Simulation summary

crystal  space group  system  functional  result
CaGdMg2Au4  P4/mmm  -  r2SCAN  volume per atom 20.9 Å³/atom
Na3Ni5O10Br2  P1  -  r2SCAN+U  volume per atom 14.8 Å³/atom
Rb2CoMn2S4  C222  -  r2SCAN  formation energy -1.13 eV/atom
NaBeP  F-43m  -  LAK  volume per atom 14.8 Å³/atom
RbI2Br  P2_13  -  r2SCAN+rVV10  formation energy -0.98 eV/atom
ordered BiI0.5Cl0.5  C2/m  -  r2SCAN+rVV10  formation energy -0.56 eV/atom
dicesium telluride (Cs2Te)  P4_2/mnm  nonmagnetic calculation  PBE  volume per atom 74.0 Å³/atom
Cs2KBiCl6  P4_2/m  -  r2SCAN+rVV10  volume per atom 31.7 Å³/atom
CsLiCd3O4  Cm  -  r2SCAN  crystal density 6.25 g/cm3; E_compound − E_competing phases 15 meV atom⁻¹; cohesive energy 3.23 eV/atom
Rb2CrTiCl6  C2/m  -  r2SCAN+U+rVV10  E_compound − E_competing phases 4 meV atom⁻¹
Ni3Os2Si2O12  C2/m  -  PBE  total magnetic moment per atom 0.21 μB per atom
ordered Hf0.5Ti0.5O  P-6  -  r2SCAN  bulk modulus B0 230 GPa